Computed values

* Ge(100)-(2×1):Cl with one Cl per dimer Ge atom, recoil ejection of Ge from the surface, surface-normal outward recoil, E_r = 10.42 eV, Ge with 4 Ge-Ge bonds to the surface, 3.28 Å below the topmost atom, lateral cell 1.28 nm², 0 K, one trajectory: r2SCAN molecular dynamics vertical rise Δz of Ge at 9.99 fs 0.51 Å, vertical rise Δz of Ge at 21.59 fs 1.05 Å, vertical rise Δz of Ge at 34.85 fs 1.57 Å, vertical rise Δz of Ge at 49.47 fs 2.08 Å, vertical rise Δz of Ge at 65.48 fs 2.57 Å, vertical rise Δz of Ge at 82.36 fs 3.05 Å